Simulation summary

Compound	System	Theory	Remark	Arrhenius activation energy of molecular desorption (250 °C) [eV]	Log10 of the rate constant of molecular desorption in s⁻¹ (150 °C)	Log10 of the rate constant of molecular desorption in s⁻¹ (250 °C)	Log10 of the rate constant of molecular desorption in s⁻¹ (350 °C)
amorphous HfO2 film surface with an areal OH density of 6.7/nm²	(cyclopentadienyl)tris(dimethylamido)hafnium adsorbed on a full inhibitor layer of 1-octanethiol (bound by OctSH + OH* → C8H17S* + H2O; 4.2 per nm²), less one molecule per cell,, slab cell with a surface area of 1.19 nm²	transition-state theory on ωB97M-V//r²SCAN+rVV10	not checked against measurements; one patch of a glass that a learned potential made; with estimated vibrations	0.98	7.4	9.7	11.2